Calculated properties

Calculations on a MnN(1 1 0) slab [#87] (15.8 Å thick) with PBEsol yield a mean distance to the nearest neighbour of 1.782 Å, a distance between the film's outermost nuclei of 14.03 Å and a shortest distance between two atoms of 1.741 Å.

Calculations on Li substituting for Si in Ta2Si [I4/mcm] (1 in 8) with r²SCAN yield a density of states within about 0.4 eV of the Fermi level of 0.553 states/eV per atom.

Calculations on SrMgZn [P-6m2] with PBEsol yield a volume of 28.1 Å³ per atom.

Calculations on Pd₄Ge [#65] with HSE06 yield a density of states within about 0.2 eV of the Fermi level of 0.287 states/eV per atom.

With HSE06, we obtain for a PbS₂(0 0 1) slab [#205] (10.3 Å thick) a surface energy of 0.17 J/m².

With PBEsol, we obtain for a CoZnSn(1 0 0) slab [#40] (10.3 Å thick) a density of states within about 0.2 eV of the Fermi level of 0.690 states/eV per atom.

Calculations on MnCdAl₄O₈ [#216] with LDA+U yield a calculated band gap of 2.47 eV.

Calculations on HfVZrCrN₄ [#25] with AM05 yield a magnetic moment of 0.47 μB per atom.

Calculations on neutral interstitial boron in Ca₂Pt₃AuGe₄ [#115] (relative to the pure elements, supercell of 30 atoms) with HSE06 (remark: doubtful: it includes the strain energy of another functional's geometry) yield a formation energy of 2.36 eV.

Calculations on a Nb₂CoAl₃(101̄0) slab [#194] (4.4 Å thick) with PBEsol+SOC yield a magnetic moment of 0.11 μB per atom.

Calculations on fluorine incorporated on the boron sublattice in AlB2-type ScB₂ (on 1 of 16 sublattice sites) with r2SCAN+SOC yield a density of states within about 0.4 eV of the Fermi level of 0.266 states/eV per atom.

With HISS+SOC, we obtain for an ordered InP₀.₆Sb₀.₄(1 0 0) slab [#5] (9.7 Å thick) an ionization energy of 4.81 eV.